Simulation summary

Crystal  Space group  System  observed  Functional  Remark  Conduction-band effective mass [m_e]
monoclinic Al2GaInO6  Cm  -  -  GGA-PBEsol  -  0.29
tetragonal ScYN2  P4/mmm  -  -  vdW-DF2  doubtful: the gap is so narrow that the bands may be inverted  0.24
hexagonal AlGaIn2O6  P-6m2  ε_biax = -2% in the (11-20) plane  -  LDA  -  0.25
high tridymite (SiO2)  -  [11-20] axis strained uniaxially by -1.2%  SiO2 (amorphous): electron mass = 0.5 m_e (film, tunnelling effective mass, thermally grown thin oxide, Fowler-Nordheim tunnelling)  LAK  -  0.61
monoclinic ZnAg2O2  P21/c  -  -  mBJ  -  0.33
monoclinic SnGe3SSe3  Pm  -  -  rev-vdW-DF2  doubtful  0.23
CrMoO6  -  sheet, -0.5% biaxial strain in its plane  -  LDA+U  -  0.81
Ge3Si3N8  Cc  -  -  GGA-PBE  -  0.37